Computed values

Compound & Symmetry & Case & Functional & Remark & Result \\
\hline
In$_5$AlP$_4$Sb$_2$ & P3m1, No. 156 & [1$\bar{1}$00] axis strained uniaxially by +0.75% & GGA-PBEsol & without LO-TO splitting & maximum zone-center phonon frequency (no LO-TO splitting) 405 1/cm \\
In5P2As3 & I-4m2 & - & optB86b-vdW & - & volume 28 Å³/atom \\
Mg$_2$SnS$_3$O & Cm, No. 8 & - & r²SCAN & doubtful & static k value 10 \\
AsSb3STe5 & R3m & - & optB88-vdW & - & volume 31 Å³/atom \\
Cd$_5$MgSTe$_5$ & P3m1, No. 156 & - & GGA-PBEsol & - & bulk modulus K 42 GPa \\
Ba3Ti2SnO9 & P-3m1 & - & GGA-PBEsol & doubtful & directionally averaged hole effective mass (harmonic mean) 1.098 m_0 \\
MgHg3SeTe3 & R3m & -1.6% biaxial strain in the (0001) plane & PET-OMat-S (machine-learned potential) & - & volume 34 Å³/atom \\
Mo$_2$IrSi$_3$ & P4/mmm, No. 123 & - & PBEsol+SOC & - & theoretical VBM–CBM gap 0.0 eV \\
LuH$_2$Br & R$\bar{3}$m, No. 166 & - & DD-r2SCANH & - & theoretical lowest direct bandgap 3.435 eV \\
ordered Sn$_{0.5}$Ge$_{0.5}$ & P3m1, No. 156 & +1.5% equibiaxial strain in (11$\bar{2}$0) & r²SCAN & - & strain energy 4.948 meV per atom; half-trace of the in-plane stress tensor (compression negative) 1.766 GPa \\
Ba3In2As4 & C2/m & - & r²SCAN & without LO-TO splitting & maximum zone-center phonon frequency (no LO-TO splitting) 201 1/cm \\
Ba$_2$SrCu$_3$O$_6$ & C2/m, No. 12 & +1.6% equibiaxial strain in (100) & r²SCAN & without LO-TO splitting & maximum zone-center phonon frequency (no LO-TO splitting) 427 1/cm \\
Rh3NiAl4 & P4/mmm & - & LAK & - & theoretical VBM–CBM gap 0.0 eV \\
Zr$_2$VB$_4$ & Immm, No. 71 & +1.2% equibiaxial strain in (001) & r2SCAN+rVV10 & - & N(E) within ~0.2 eV of E$_F$ 0.443 states/eV per atom; strain energy 3.776 meV per atom; half-trace of the in-plane stress tensor (compression negative) 4.683 GPa \\
Cd$_3$Hg$_3$S$_4$Se$_2$ & P3m1, No. 156 & - & MACE-MPA-0 (machine-learned potential) & - & VRH shear modulus G 13.43 GPa; Young's modulus (Voigt–Reuss–Hill average) 36.66 GPa; elastic constant C$_{11}$ 63.26 GPa; elastic constant C$_{12}$ 39.29 GPa; elastic constant C$_{13}$ 31.55 GPa; elastic constant C$_{33}$ 77.55 GPa \\
SrZn$_2$O$_3$ & Immm, No. 71 & -4.5% equibiaxial strain in (001) & MS1 & - & theoretical VBM–CBM gap 1.4 eV \\